We ran r2SCAN on BaAg(SO$_4$)$_2$ (C2/m) and found that its V/N is 15.8 A^3/atom.
When Rb$_2$HfO$_3$ (Pnma) (temperature: 300) is calculated with Boltzmann equation in the hybrid HSE06, the mean phonon thermal conductivity at 300 K from Boltzmann transport with the HSE06 hybrid functional is 1.12 W m-1 K-1, the lattice thermal conductivity along the least conductive direction at 300 K (BTE, HSE06) is 0.64 W m-1 K-1, the max/min LTC anisotropy at 300 K (DFT-HSE06 + BTE) is 3.00, the mean frequency-normalised phonon linewidth at 300 K from HSE06 Boltzmann transport is 7.31 % and the κ$_C$/(κ$_P$ + κ$_C$) at 300 K (phonon BTE, HSE06) is 22.23 %.